Mo incorporated on the Sb sublattice in orthorhombic diantimony trisulfide (on the 4c site with 5 S neighbours at a mean 2.70 Å) was studied in r2SCAN+rVV10, where its closest molybdenum–sulfur distance, charge state 0 equals 2.43 Å, its magnitude of the Mo displacement from its lattice site for defect charge 0 equals 0.30 Å, its closest molybdenum–sulfur distance, charge state -2 equals 2.44 Å and its magnitude of the Mo displacement from its lattice site for defect charge -2 equals 0.29 Å.